Calculated properties

Task: estimate the PBE result for Si$_2$CGe (11$\bar{2}$0) [P3m1] (5.2 Å film).
Answer: E$_{vac}$ − E$_F$ 4.93 eV

Q: What does rVV10 give for HfZrSe$_2$Te$_2$ [P2/m]?
A: The formation energy is -1.04 eV/atom.

Q: What does PW91 give for a neutral vacancy on the phosphorus sublattice (V$_{P}$) (site 4 of 4) in In$_2$GaAl$_3$P$_6$ [Cm] (36-atom cell, from the pure elements) (remark: doubtful: it includes the strain energy of another functional's geometry)?
A: The formation enthalpy is 2.80 eV.

Q: What does PBEsol give for Fe$_3$Co (010) [Immm] (5.9 Å film)?
A: The electronic density of states near the Fermi level (within about 0.2 eV) is 0.872 states/eV per atom, the spin polarization P close to the Fermi level is -52.05 % and the largest local magnetic moment (spin contribution) is 2.671 μB.